Formula  Case  Method  Hf mean bond length (domain interior) [Å]  Zr mean bond length (domain interior) [Å]  Mean Hf bond length at the domain wall [Å]  Mean Zr bond length at the domain wall [Å]  Mean bond length lav of Hf at the top of the barrier to domain-wall motion [Å]  Mean bond length lav of Zr at the top of the barrier to domain-wall motion [Å]
180° polarization domain wall on the (010) plane of orthorhombic Hf0.5Zr0.5O2 (space group No. 29, Pca2_1)  with the tetragonal pattern reversed and the polar layers shifted by half a cell, cations ordered in planes that alternate along c, at -2% biaxial strain across the polar axis  r2SCAN+rVV10  2.126  2.142  2.126  2.143  2.204  2.212